Calculated properties

| Formula | Case | Functional | Mean r(Mo–Cl) [angstrom] | Mean r(Mo–N) [angstrom] | Shortest non-bonded Cl...H distance between molecules [angstrom] | Shortest intermolecular H···H distance [angstrom] | Shortest non-bonded C...H distance between molecules [angstrom] | Shortest non-bonded Mo...C distance between molecules [angstrom] |
|---|---|---|---|---|---|---|---|---|
| solid Mo(C13H28N3)(NtBu)2Cl (C13H28N3 has SMILES CC(C)N=C([N-]C(C)C)N(C(C)C)C(C)C) | molecular crystal, space group P-1, 2 formula units per primitive cell, hypothetical packing copied from the W analogue | rev-vdW-DF2 | 2.399 | 1.958 | 2.72 | 2.23 | 2.90 | 4.33 |